First-principles data

r2SCAN+rVV10 run on C12H22N10O8 (space group No. 2) finished: energy of formation = -0.22 eV per atom
r2SCAN+rVV10 run on GeCPH6Cl3 (space group No. 1) finished: energy of formation = -0.50 eV per atom
r²SCAN run on bismuth niobate (space group No. 88) finished: energy of formation = -2.28 eV per atom
r2SCAN+U run on Ca2MnNbO6 (space group No. 11) finished: energy of formation = -3.01 eV per atom
r²SCAN run on NbFe4Sn (space group No. 216) finished: energy of formation = -0.04 eV per atom
r2SCAN+rVV10 run on FePdSe4 (space group C2/m) finished: energy of formation = -0.28 eV per atom
r²SCAN run on CsAsOF4 (space group P21/c) finished: energy of formation = -2.45 eV per atom
r²SCAN run on ordered Zr0.5Ti0.5 (space group No. 51) finished: energy of formation = 0.05 eV per atom
r²SCAN run on KBaTaO4 (space group No. 107) finished: energy of formation = -2.98 eV per atom
r2SCAN+rVV10 run on Ba2As (space group No. 36) finished: energy of formation = -1.09 eV per atom
r2SCAN+U run on Sr2NiPuO6 (space group No. 14) finished: energy of formation = -2.69 eV per atom
r²SCAN run on rhombohedral PbNb2O6 (space group R3m) finished: energy of formation = -2.60 eV per atom